| Crystal | Symmetry | Case | Theory | ΔE_f [eV/atom] |
|---|---|---|---|---|
| InS4Zr2 | P2/m | - | r2SCAN+rVV10 | -1.51 |
| Cd8IrTe12Zn3 | P1 | - | r2SCAN+rVV10 | -0.39 |
| CSiTi2 MAX phase | - | - | r²SCAN | -0.86 |
| Nb2Co | I4/mcm | - | r²SCAN | -0.09 |
| AsGe23N24V72 | Fmm2 | NSP calculation | r²SCAN | -0.81 |
| Al22Mg7O40 | Cm | - | HSE06 | -3.09 |
| Sc2MgO | P63/mmc | - | r²SCAN | -1.56 |
| K4As2Se5 | Cm | - | r²SCAN | -0.85 |
| Fe3O8 | R-3m | - | r²SCAN | -0.86 |
| MgSb2Si | I-42d | - | r²SCAN | -0.12 |
| S24Ti7V | Cm | - | r2SCAN+rVV10 | -1.12 |
| rhombohedral Laves phase GaRh3Sm2 | - | - | r²SCAN | -0.88 |
| Pt3Cu | Cmmm | - | r²SCAN | -0.14 |
| Sb2SiS4 | R-3m | - | HSE06+D3 | -0.13 |
| N5TiZr4 | I4/m | - | r²SCAN | -1.91 |
| HgRuSc2 | P4/mmm | - | r²SCAN | -0.62 |
| GaIr3Pu2 | R-3m | - | r²SCAN | -0.78 |
| CoFeSi | Pnma | - | r²SCAN | -0.26 |
| Ca4O19Os6 | I23 | - | r²SCAN | -1.78 |
| V4SiC2 | Cmcm | - | r²SCAN | -0.61 |
| As4Hf3Pd4 | Immm | - | r²SCAN | -0.69 |
| Al7O48ScTa16 | Fmmm | - | r²SCAN | -3.08 |
| ScSiV | P4/nmm | - | r2SCAN+rVV10 | -0.69 |
| BaC16Lu7Nb8 | P-1 | NSP calculation | r²SCAN | -0.46 |
| LaTlZn | P6_3/mmc | - | r²SCAN | -0.46 |
| BaGe (barium monogermanide) | Cmcm | - | r²SCAN | -0.72 |
| AgMo7Se16 | Cm | - | r2SCAN+rVV10 | -0.53 |
| AgGa2Li | P4/mmm | - | r2SCAN+rVV10 | -0.16 |
| Ag5InMg2 | Pbam | - | r²SCAN | -0.13 |
| PPd | P6_3/mmc | - | r²SCAN | -0.27 |
| Ni16GeSi15O48 | P1 | - | r2SCAN+U | -2.30 |
| NaH8BC4O4 | C2/c | - | r2SCAN+rVV10 | -0.80 |